{"compound": "InBAl₄P₂Sb₄", "space_group": "Pmm2", "system": "SL with (m, n) = (1, 1)", "method": "PBEsol+D3(BJ)", "remark": "doubtful: it includes the strain energy of another functional's geometry", "formation enthalpy [eV atom⁻¹]": 0.06}
{"compound": "IrNi4", "space_group": "I4/m", "method": "DFT-PBEsol", "average DOS within approximately ±0.4 eV of the Fermi level [states/eV per atom]": 1.664, "spin polarisation of the electronic states near the Fermi level [%]": -8.20, "maximum atom-resolved spin moment [Bohr magnetons]": 0.264}
{"compound": "HfBiTe", "system": "free-standing 2D crystal, bilayer, 0° twist, Te atop Hf", "method": "N12-SX", "calculated band gap E_g [eV]": 0.00}
{"compound": "Mn6CoNi", "space_group": "P-6m2", "system": "1 + 1 superlattice", "method": "DFT-PBEsol", "calculated band gap E_g [eV]": 0.00}
{"compound": "ζ-Nb₄C₃", "method": "HSE12", "calculated band gap E_g [eV]": 0.00}
{"compound": "Sc₃InS₆", "space_group": "R3", "method": "DFT-PBEsol", "CBM effective mass [m_0]": 0.72}
{"compound": "FeCo₄Pd₃", "space_group": "I4/mmm", "method": "SOGGA", "magnetization M [μB per atom]": 1.35}
{"compound": "Nb₂Ru₄TiAl", "space_group": "P4/mmm", "system": "SL with (m, n) = (1, 1)", "method": "DFT-HSE06", "remark": "doubtful: the average over energy may be far from the value at the Fermi level itself, and can even change the other way", "average DOS within approximately ±0.4 eV of the Fermi level [states/eV per atom]": 0.371}
{"compound": "Ta₂Co", "space_group": "I4/mcm", "method": "DFT (LDA)", "reflectivity at 589 nm [%]": 59.04, "refractive index n (λ = 589 nm)": 3.332, "589 nm extinction coefficient": 3.711, "refractive index n (λ = 193 nm)": 1.475, "193 nm extinction coefficient": 2.451}
{"compound": "RbAuC₂", "space_group": "P4₂/mmc", "method": "DFT-HSE06", "CBM effective mass [m_0]": 0.36}
{"compound": "ZrTaC₂", "space_group": "P-3m1", "system": "SL with (m, n) = (3, 3)", "method": "DFT-r2SCAN", "average DOS within approximately ±0.4 eV of the Fermi level [states/eV per atom]": 0.237, "G_H [GPa]": 206.3, "polycrystalline Young's modulus (Hill) [GPa]": 497.2, "Poisson's ratio (Hill)": 0.205, "speed of sound (longitudinal, polycrystalline) [km/s]": 7.372, "shear sound speed (polycrystalline) [km/s]": 4.491}
{"compound": "MgMnMo₂O₈", "space_group": "P2", "system": "SL with (m, n) = (1, 1)", "method": "r2SCAN0", "calculated band gap E_g [eV]": 2.95}
{"compound": "PtPdNiGa", "space_group": "Pmmm", "method": "DFT (LDA)", "magnetization M [μB per atom]": 0.09}
{"compound": "LaAg₂AlIn", "space_group": "I4mm", "system": "SL with (m, n) = (1, 1)", "method": "PET-OMat-S (machine-learned potential)", "elastic-constant Debye temperature T_D [K]": 185.5}
{"compound": "Ru₃Co₂Cu", "space_group": "P3m1", "method": "DFT-r2SCAN", "calculated band gap E_g [eV]": 0.00}
{"compound": "CaRu₂Ni₃", "space_group": "P6/mmm", "method": "SevenNet-0 (machine-learned potential)", "B_0 [GPa]": 131}
{"compound": "HfTiI₅Br", "space_group": "Amm2", "system": "SL with (m, n) = (2, 2)", "method": "DFT (LDA)", "remark": "doubtful: it includes the strain energy of another functional's geometry", "formation enthalpy [eV atom⁻¹]": -1.44}
{"compound": "Ta₄MnP", "space_group": "P4/mcc", "method": "DFT (LDA)", "remark": "doubtful: it includes the strain energy of another functional's geometry", "formation enthalpy [eV atom⁻¹]": -0.38}
{"compound": "YInO₃", "space_group": "P6₃/mmc", "method": "TASK", "CBM effective mass [m_0]": 0.40}
{"compound": "RhPtAg", "space_group": "P2/c", "system": "SL with (m, n) = (2, 2)", "method": "DFT-r2SCAN", "formation enthalpy [eV atom⁻¹]": 0.07}
{"compound": "BaPdAgBi₂", "space_group": "P4/nmm", "method": "TPSS", "remark": "doubtful: it includes the strain energy of another functional's geometry", "formation enthalpy [eV atom⁻¹]": -0.54}
{"compound": "LaRuAl₃", "space_group": "Pm-3m", "method": "N12", "volume per atom [Å^3/atom]": 20.2}
{"compound": "Zn₂In₂As₂SeS", "space_group": "Pm", "system": "SL with (m, n) = (1, 1)", "method": "DFT-HSE06", "density ρ [g/cc]": 5.107, "mean distance to the closest neighbouring atom [Å]": 2.493, "cell parameter a [Å]": 7.143, "lattice parameter b [Å]": 4.164, "c-axis length [Å]": 7.213, "angle between the a and c axes of the conventional cell [degrees]": 109.7}
{"compound": "Hf₂Zr₂C₂SeS", "space_group": "P-6m2", "system": "SL with (m, n) = (3, 3)", "method": "N12", "volume per atom [Å^3/atom]": 14.9}
{"compound": "HfSnPb", "space_group": "C2/m", "system": "SL with (m, n) = (2, 2)", "method": "DFT-r2SCAN", "average distance d_avg from Sn to the 12 nearest atoms [Å]": 3.246, "average distance d_avg from Pb to the 12 nearest atoms [Å]": 3.292}
{"compound": "Zr₂Rh", "space_group": "I4/mmm", "method": "WC", "average DOS within approximately ±0.4 eV of the Fermi level [states/eV per atom]": 0.845}
{"compound": "body-centered cubic W", "method": "DFT-r2SCAN", "average DOS within approximately ±0.4 eV of the Fermi level [states/eV per atom]": 0.431, "G_H [GPa]": 160.7, "polycrystalline Young's modulus (Hill) [GPa]": 412.8, "elastic modulus C11 [GPa]": 553.1, "elastic modulus C12 [GPa]": 203.2, "elastic modulus C44 [GPa]": 151.8, "experiment": "shear modulus = 157 GPa (polycrystal, 298 K, typical value, isotropic), Young's modulus = 407 GPa (bcc, 298 K), C11 = 523.3 GPa (single crystal, 300 K, adiabatic), C12 = 205 GPa (bcc), C44 = 160.7 GPa (single crystal, 300 K, adiabatic)"}
{"compound": "NaAgCu₂Zr₂S₆", "space_group": "Amm2", "system": "SL with (m, n) = (1, 1)", "method": "DFT-r2SCAN", "volume per atom [Å^3/atom]": 19.0}
{"compound": "Zr2NbVC2N2", "space_group": "Pmm2", "system": "1 + 1 superlattice", "method": "HSE03+SOC", "calculated band gap E_g [eV]": 0.00}
{"compound": "ferroelectric LiTaO3", "space_group": "R3c", "method": "SCAN", "CBM effective mass [m_0]": 1.25}
{"compound": "Ni4BC", "space_group": "P-3m1", "system": "2 + 2 superlattice", "method": "HSEsol", "calculated band gap E_g [eV]": 0.00}
{"compound": "ZrTaSiGe₃", "space_group": "Pmm2", "system": "SL with (m, n) = (2, 2)", "method": "BEEF-vdW", "remark": "doubtful: it includes the strain energy of another functional's geometry", "formation enthalpy [eV atom⁻¹]": -0.22}